Q: What does transition-state theory on optB88-vdW//r2SCAN+rVV10 give for MoOF4 adsorbed on a full inhibitor layer of acetylacetone (enol) (bound by Hacac → C5H7O2* + ½ H2; 3.4 per nm²) on TiN (100), bare (1.78 nm² cell) (remark: not checked against measurements; each molecule is taken to wait as the bound ion; its electronic state is in doubt; the adsorbed precursor is ionized, so this holds only at about one per cell; with estimated vibrations)?
A: The Arrhenius desorption activation energy of the intact molecule at 400 °C is 1.52 eV, the log10 of the molecular desorption rate constant in s⁻¹ at 250 °C is 1.3, the log10 of the molecular desorption rate constant in s⁻¹ at 400 °C is 4.6 and the log10 of the molecular desorption rate constant in s⁻¹ at 550 °C is 6.6.

Q: What does transition-state theory on r2SCAN+rVV10 give for H2O adsorbed on a full inhibitor layer of bis(dimethylamino)dimethylsilane (bound by SiMe2(NMe2)2 + H* → SiC4H12N* + C2H7N; 0.7 per nm²) on methylated amorphous SiO2 (a model of SiOCH), with 2.8 Si-CH3 and 1.4 OH per nm² (1.45 nm² cell) (remark: this method missed its lab check on layers' densities and losses; one patch of a glass that a learned potential made; the slab may have a lower form)?
A: The Arrhenius desorption activation energy of the intact molecule at 250 °C is 0.22 eV, the base-10 logarithm of the Arrhenius A factor for non-dissociative desorption in s⁻¹ at 250 °C is 14.5, the log10 of the molecular desorption rate constant in s⁻¹ at 150 °C is 11.8, the log10 of the molecular desorption rate constant in s⁻¹ at 250 °C is 12.4, the log10 of the molecular desorption rate constant in s⁻¹ at 350 °C is 12.7 and the log10 of the molecular desorption rate constant in s⁻¹ at 450 °C is 12.9.

Q: What does transition-state theory on r2SCAN+rVV10 give for HfCl4 adsorbed on a full inhibitor layer of benzotriazole (bound by benzotriazole + NH2* → C6H4N3* + NH3; 3.4 per nm²), less one molecule per cell, on a-Si3N4 surface bearing 4.3 NH2 groups and 4.3 NH groups per nm² (1.16 nm² cell) (remark: not checked against measurements; one patch of a glass that a learned potential made; the slab has a lower form; with estimated vibrations)?
A: The Arrhenius desorption activation energy of the intact molecule at 250 °C is 1.30 eV, the base-10 logarithm of the Arrhenius A factor for non-dissociative desorption in s⁻¹ at 250 °C is 18.8, the log10 of the molecular desorption rate constant in s⁻¹ at 150 °C is 3.4, the log10 of the molecular desorption rate constant in s⁻¹ at 250 °C is 6.3 and the log10 of the molecular desorption rate constant in s⁻¹ at 350 °C is 8.3.

Task: estimate the transition-state theory on ωB97M-V//r2SCAN+rVV10 result for HfI4 adsorbed on OH-terminated amorphous HfO2 (6.7 OH nm⁻²) (1.19 nm² cell) (remark: not checked against measurements; one patch of a glass that a learned potential made).
Answer: Arrhenius desorption activation energy of the intact molecule at 250 °C 3.13 eV, log10 of the molecular desorption rate constant in s⁻¹ at 150 °C -19.0, log10 of the molecular desorption rate constant in s⁻¹ at 250 °C -11.9, log10 of the molecular desorption rate constant in s⁻¹ at 350 °C -7.1 and log10 of the molecular desorption rate constant in s⁻¹ at 450 °C -3.6

Task: estimate the transition-state theory on ωB97M-V//r2SCAN+rVV10 result for MoO2Cl2 adsorbed on a full inhibitor layer of bis(dimethylamino)dimethylsilane (bound by SiMe2(NMe2)2 + H* → SiC4H12N* + C2H7N; 1.8 per nm²), less one molecule per cell, on amorphous Al2O3 with 7.2 OH per nm² (1.11 nm² cell) (remark: not checked against measurements; one patch of a glass that a learned potential made; the slab has a lower form; with estimated vibrations).
Answer: Arrhenius desorption activation energy of the intact molecule at 400 °C 1.38 eV, log10 of the molecular desorption rate constant in s⁻¹ at 250 °C 4.4, log10 of the molecular desorption rate constant in s⁻¹ at 400 °C 7.4 and log10 of the molecular desorption rate constant in s⁻¹ at 550 °C 9.3

Task: estimate the transition-state theory on rev-vdW-DF2//r2SCAN+rVV10 result for CF3COOH adsorbed on bare (0001) face of ruthenium (1.01 nm² cell) (remark: this method missed its lab check on desorption).
Answer: Arrhenius desorption activation energy of the intact molecule at 250 °C 1.03 eV, log10 of the molecular desorption rate constant in s⁻¹ at 150 °C 6.0, log10 of the molecular desorption rate constant in s⁻¹ at 250 °C 8.3, log10 of the molecular desorption rate constant in s⁻¹ at 350 °C 9.9 and log10 of the molecular desorption rate constant in s⁻¹ at 450 °C 11.0

Task: estimate the transition-state theory on r2SCAN+rVV10 result for (dimethylamino)trimethylsilane adsorbed on W(110), with half a layer of O in threefold hollows (2×1) (1.13 nm² cell) (remark: not checked against measurements).
Answer: Arrhenius desorption activation energy of the intact molecule at 250 °C 0.75 eV, base-10 logarithm of the Arrhenius A factor for non-dissociative desorption in s⁻¹ at 250 °C 17.8, log10 of the molecular desorption rate constant in s⁻¹ at 150 °C 8.9, log10 of the molecular desorption rate constant in s⁻¹ at 250 °C 10.6, log10 of the molecular desorption rate constant in s⁻¹ at 350 °C 11.7 and log10 of the molecular desorption rate constant in s⁻¹ at 450 °C 12.5

Task: estimate the transition-state theory on rev-vdW-DF2//r2SCAN+rVV10 result for MoOCl4 adsorbed on a full inhibitor layer of (dimethylamino)trimethylsilane (bound by SiMe3(NMe2) → SiC5H14N* + ½ H2; 2.0 per nm²) on bare Mo(110) (1.54 nm² cell) (remark: not checked against measurements; the inhibitors move aside, over an unknown barrier; with estimated vibrations).
Answer: Arrhenius desorption activation energy of the intact molecule at 400 °C 2.79 eV, log10 of the molecular desorption rate constant in s⁻¹ at 250 °C -9.3, log10 of the molecular desorption rate constant in s⁻¹ at 400 °C -3.3 and log10 of the molecular desorption rate constant in s⁻¹ at 550 °C 0.5

Task: estimate the transition-state theory on ωB97M-V//r2SCAN+rVV10 result for HfCl4 adsorbed on a full inhibitor layer of pyridine (bound by pyridine + H* → C5H6N*; 1.4 per nm²), less one molecule per cell, on amorphous TiO2 with 4.1 OH per nm² (1.46 nm² cell) (remark: not checked against measurements; one patch of a glass that a learned potential made; with estimated vibrations).
Answer: Arrhenius desorption activation energy of the intact molecule at 250 °C 2.53 eV, log10 of the molecular desorption rate constant in s⁻¹ at 150 °C -12.0, log10 of the molecular desorption rate constant in s⁻¹ at 250 °C -6.2 and log10 of the molecular desorption rate constant in s⁻¹ at 350 °C -2.3

Q: What does transition-state theory on rev-vdW-DF2//r2SCAN+rVV10 give for MoO2Cl2 adsorbed on a full inhibitor layer of bis(dimethylamino)dimethylsilane (bound by SiMe2(NMe2)2 + 2 H* → SiC4H13N* + C2H7N; 2.0 per nm²) on amorphous WO3 with an OH density of 4.1 nm⁻², as a model of native W oxide (1.46 nm² cell) (remark: not checked against measurements; one patch of a glass that a learned potential made; other bonds change too; with estimated vibrations)?
A: The Arrhenius desorption activation energy of the intact molecule at 400 °C is 0.69 eV, the log10 of the molecular desorption rate constant in s⁻¹ at 250 °C is 11.1 and the log10 of the molecular desorption rate constant in s⁻¹ at 400 °C is 12.6.